First-principles data

Q: What does HSE06 give for rubidium calcium chromium chloride (RbCaCrCl₆) (space group P3̄1c, no. 163)?
A: The calculated direct band gap is 4.33 eV.

Q: What does HSE06 give for sodium barium thorium fluoride (Na₂BaThF₈) (space group C2, no. 5)?
A: The calculated direct band gap is 9.01 eV, the calculated E_g (with SOC) is 8.75 eV and the calculated E_g^dir (with SOC) is 8.83 eV.

Task: estimate the HSE06 result for radium neptunium oxide (Ra₃NpO₆) (space group C2/m, no. 12).
Answer: calculated direct band gap 4.00 eV

Q: What does HSE06 give for CsBiF6 (space group R-3)?
A: The calculated direct band gap is 5.56 eV, the calculated E_g (with SOC) is 5.39 eV and the calculated E_g^dir (with SOC) is 5.58 eV.